Simulation summary

| Compound | Symmetry | Case | Theory | Remark | Length of lattice vector a [Å] | Unit-cell parameter c [Å] | Mass density [g cm⁻³] | Mean nearest-neighbor separation [Å] | Minimum first-shell coordination distance d_min of O [Å] | Longest O bond length in the first coordination shell [Å] | experiment |
|---|---|---|---|---|---|---|---|---|---|---|---|
| GdAlO3 | R-3c | +1% uniaxial strain along [1-100] | PBE | doubtful: the cells may differ in a second way, such as a distortion that only some of them made, so their differences needn't come from the stated change | 5.371 | 12.88 | 7.245 | 1.986 | 1.901 | 1.941 | unstrained GdAlO3 (perovskite, Pnma): density = 7.44 g/cm³ (from unit-cell volume) |